Calculated properties

Compound; Theory; Δ_rS(298 K, 1 bar) [J/(mol K)]; ΔZPE_rxn [kJ mol⁻¹]
gas-phase ligand exchange Ti(N(CH3)2)3Cp + AlCl3 → Ti(N(CH3)2)3Cl + AlCpCl2; ωB97X-D3(BJ); 31.2; -1.7